Simulation summary

Formula & Case & Functional & Remark & ¹⁷O QCC (C_Q) [MHz] \\
\hline
amorphous multicomponent oxide with In, Ga and Zn cations in a mole ratio of 3:2:1 & O atom (bonded to 1 In, 2 Ga and 1 Zn at 1.91 to 2.12 Å), undefected host, quenched structure no. 1 & HSE06 on r2SCAN geometries & such values missed their lab check; a learned potential made the glass & 2.59 \\